DFT results

| compound | space group | case | method | remark | result |
|---|---|---|---|---|---|
| K5Cl3Br2 | C2/m | - | HSE06@PBE | - | calculated Eg 5.8 eV |
| η-Zn2Mg | P6_3/mmc | (10-10) surface, 13.4 Å film | DFT (PBEsol) | - | E_surf 0.9 J m⁻² |
| Mo3Se2S4 | - | two-dimensional (2D) nanosheet | GFN1-xTB (tight binding) | - | mean in-plane stiffness (2D Young's modulus) 77.77 N/m |
| Bi2Te3-type indium(III) telluride | R-3m | - | r2SCAN+D4 | - | D(E) averaged from about 0.2 eV below to about 0.2 eV above EF 0.227 states/eV per atom |
| intermetallic NbMo2 | P-3m1 | neutral molybdenum-on-niobium antisite defect (Mo(Nb)), 27-atom cell | DFT (PBEsol) | - | D(E) averaged from about 0.4 eV below to about 0.4 eV above EF 0.561 states/eV per atom |
| platinum palladium silicide PtPdSi2 | Pmn2_1 | cobalt-on-palladium substitution (Co(Pd)), 25% Co | DFT (r2SCAN) | - | lattice parameter a 3.527 Å; cell parameter along the b axis 5.510 Å; cell length c 5.976 Å; average bond length at the dopant site (10 nearest neighbors) 2.580 Å; relative change in mean atomic volume -2.893 % |
| MnCoP | Pnma | S substituting for P, 25% S | DFT (PBEsol) | - | lattice parameter a 5.808 Å; cell parameter along the b axis 3.397 Å; cell length c 6.573 Å; average bond length at the dopant site (9 nearest neighbors) 2.328 Å; relative change in mean atomic volume -0.191 % |
| Pb2HfTiO6 | Pmm2 | Cl substituting for O (next to 1 Hf and 1 Ti), 16.7% Cl | DFT (r2SCAN) | doubtful | total spin magnetic moment of the cell 0.982 μB; largest local spin magnetic moment μ_spin 0.779 μB |
| SnOS | P2_13 | (0 0 1) surface, 11.5 Å film | HSEsol | - | calculated Eg 2.0 eV |
| WTiTe4 | P-6m2 | - | rev-vdW-DF2 | doubtful: the average over energy may be far from the value at the Fermi level itself, and can even change the other way | D(E) averaged from about 0.4 eV below to about 0.4 eV above EF 0.446 states/eV per atom |
| NiAs-type CuSn | - | (10-10) surface, 7.1 Å film | DFT (r2SCAN) | doubtful | D(E) averaged from about 0.2 eV below to about 0.2 eV above EF 0.471 states/eV per atom |
| gallium aluminum phosphide Ga4AlP5 | Imm2 | (1 0 0) surface, 7.8 Å film | PET-OMat-S (machine-learned potential) | - | E_surf 0.8 J m⁻² |
| magnesium indium gallium oxide Mg2InGa3O8 | R-3m | - | DFT (PBEsol) | - | second-order elastic constant C44 63.24 GPa; ν_VRH 0.308; vL (polycrystal) 6.965 km/s; polycrystalline transverse sound velocity 3.667 km/s; Debye temperature from elastic constants 548.2 K |
| intermetallic Li3InGa | R3m | (11-20) surface, 11.5 Å film | DFT (PBE) | doubtful | D(E) averaged from about 0.2 eV below to about 0.2 eV above EF 0.300 states/eV per atom |
| gallium aluminum antimonide GaAlSb2 | P3m1 | neutral antimony-on-gallium antisite defect (Sb(Ga)) (site 2 of 3), 36-atom cell | PBE+D3(BJ) | doubtful | total spin magnetic moment of the cell 0.209 μB; largest local spin magnetic moment μ_spin 0.049 μB |
| mercury zinc telluride HgZnTe2 | R3m | (11-20) surface, 6.7 Å film | r2SCAN+D4 | doubtful: it includes the strain energy of another functional's geometry | E_surf 0.3 J m⁻² |